[r2SCAN+rVV10] BaTe [P63/mmc]: mass density = 5.06 g/cc, ΔE vs. competing phases = 42 meV per atom, cohesive energy of the solid = 4.44 eV atom⁻¹ [observed: BaTe (Fm-3m): density = 5.13 g/cm³ (298 K), cohesive energy = 3.66 eV per atom (heats of formation)]
[DFT (r2SCAN)] tetragonal Re-Mn-Ir compound ReMnIr2 [#123]: mass density = 18.31 g/cc, cohesive energy of the solid = 6.59 eV atom⁻¹, electronic DOS g(EF) = 0.527 per eV per atom
[DFT (r2SCAN)] trigonal Sr11Ta3O18 (strontium tantalum oxide) [#150]: mass density = 6.00 g/cc, ΔE vs. competing phases = 38 meV per atom, cohesive energy of the solid = 6.08 eV atom⁻¹
[DFT (r2SCAN)] monoclinic BaNd2Ir2H12Te [#12]: mass density = 6.88 g/cc, ΔE vs. competing phases = 10 meV per atom
[r2SCAN+rVV10] tetragonal K3Mg2Cl7 (potassium magnesium chloride) [#139]: mass density = 2.25 g/cc, ΔE vs. competing phases = 16 meV per atom, cohesive energy of the solid = 3.58 eV atom⁻¹
[DFT (r2SCAN)] monoclinic Sc3Zr7W2N12 (scandium zirconium tungsten nitride) [#12]: mass density = 7.87 g/cc, cohesive energy of the solid = 6.93 eV atom⁻¹, electronic DOS g(EF) = 0.271 per eV per atom
[r2SCAN+U+rVV10] monoclinic Co3O4 (cobalt oxide) [#12]: mass density = 5.11 g/cc [observed: Co3O4 (cubic, Fd-3m): density = 6.07 g/cm³ (298 K)]
[rev-vdW-DF2] monoclinic Ga6SnO10F2 [#12]: mass density = 5.56 g/cc, ΔE vs. competing phases = 29 meV per atom
[r2SCAN+rVV10] rhombohedral C60 polymer (C): mass density = 2.02 g/cc, ΔE vs. competing phases = 436 meV per atom, cohesive energy of the solid = 7.27 eV atom⁻¹ [observed: C (diamond, Fd-3m): cohesive energy = 7.43 eV per atom; C (phase not stated): density = 3.52 g/cm³ (single crystal, 298 K, listed as crystal)]
[DFT (r2SCAN)] Pd2ZnAl [Fm-3m]: mass density = 9.02 g/cc, ΔE vs. competing phases = 12 meV per atom, cohesive energy of the solid = 4.06 eV atom⁻¹, electronic DOS g(EF) = 0.34 per eV per atom
[r2SCAN+U] KNiVO4 [R-3]: mass density = 3.38 g/cc, ΔE vs. competing phases = -18 meV per atom
[r2SCAN+rVV10] monoclinic Ca4GeI4 [#12]: mass density = 3.93 g/cc, ΔE vs. competing phases = -24 meV per atom, cohesive energy of the solid = 3.59 eV atom⁻¹
[DFT (r2SCAN)] MgPd2Cu [P4/mmm]: mass density = 8.80 g/cc, ΔE vs. competing phases = 7 meV per atom, cohesive energy of the solid = 3.92 eV atom⁻¹, electronic DOS g(EF) = 0.23 per eV per atom
[r2SCAN+U+rVV10] TiO2-B: mass density = 3.72 g/cc, ΔE vs. competing phases = 20 meV per atom [observed: density = 3.73 g/cm³ (TiO2(B), monoclinic)]
[DFT (r2SCAN)] rhombohedral V2B5 (vanadium boride) [#166]: mass density = 4.74 g/cc, ΔE vs. competing phases = 98 meV per atom, cohesive energy of the solid = 6.30 eV atom⁻¹, electronic DOS g(EF) = 0.35 per eV per atom
[DFT (r2SCAN)] rhombohedral In3GaO6 (indium gallium oxide) [#146]: mass density = 7.13 g/cc, ΔE vs. competing phases = 43 meV per atom, cohesive energy of the solid = 4.58 eV atom⁻¹